First-principles data

Compound  Symmetry  System  Method  Remark  Result
monoclinic ordered Sn0.25Ge0.75Te  Pm, no. 6  neutral H interstitial defect, 32-atom supercell, elemental reference states  SevenNet-l3i5 (machine-learned potential)  doubtful: it includes the strain energy of another functional's geometry  defect formation energy 0.63 eV
MnCo4Al5  P4/mmm  -  PBEsol+SOC  -  net moment 0.17 μB per atom
orthorhombic PtSi(001) surface  Pnma, no. 62  5.9 Å thick film  DFT-LDA  -  density of states within about 0.2 eV of the Fermi level 0.539 states/eV per atom
triclinic HfTa2Pt2S10  P-1, no. 2  neutral native Pt interstitial, periodic cell with 30 atoms  BEEF-vdW  -  density of states within about 0.4 eV of the Fermi level 0.313 states/eV per atom
monoclinic Nb2Pt2S7Br  Cm, no. 8  pair in the close arrangement  TPSS  doubtful: it includes the strain energy of another functional's geometry  interaction energy of the pair (negative for attraction) 0.961 eV
tetragonal VOF  P4_12_12, no. 92  -  HSE06 hybrid DFT  -  largest spin moment on one atom 1.643 μB
rhombohedral NaScBi2O6  R3, no. 146  Te at the Bi position (site 1 of 2), substitution level 1/8  BEEF-vdW  -  substitution energy -0.54 eV
trigonal Mg6Pd2Zn  P-3m1, no. 164  Sn at the Mg position (next to 3 Mg, 3 Pd and 1 Zn), substitution level 1/24  r²SCAN+SOC  doubtful: it includes the strain energy of another functional's geometry  substitution energy -0.06 eV
monoclinic H3CuZnO3Cl  P2_1/m, no. 11  neutral native H interstitial, 36-atom supercell, elemental reference states  DFT (PBEsol)  doubtful  defect formation energy -0.01 eV
CaPtGa2  -  (010)-oriented slab, about 10 Å thick, with barium in place of the outermost calcium  r2SCAN meta-GGA  -  work function 1.65 eV
monoclinic PbSnSSe  P2_1/m, no. 11  neutral S on the Pb site, periodic cell with 32 atoms  HSE06 hybrid DFT  -  calculated widest gap near the Fermi level 0.717 eV; calculated gap between filled and empty levels 0.026 eV
half-Heusler NaCdAs(110) surface  -  13.8 Å thick film  SCAN+rVV10  -  electron affinity 3.45 eV